With PBEsol ΔSCF on r²SCAN+rVV10 geometries, we obtain for a surface Zr atom (bonded to 6 O, and to O of the adsorbate; 1.5 Å below the adsorbate-free surface's top heavy atom; one of 2 alike) beside reacted hexafluoroacetylacetone (enol) (split into C5HF6O2 (on Zr) and H (on O)) on hydroxylated ($\bar{1}$11) face of monoclinic-phase ZrO$_{2}$ bearing 4.5 bridging OH groups per square nanometer (coverage 0.75 per nm²) (remark: its lab check passed, but had no case like this; other products may be lower; less sure for a transition metal in a compound) a core-level Zr 3d5/2 binding-energy shift (relative to the substrate's own line) of 0.09 eV.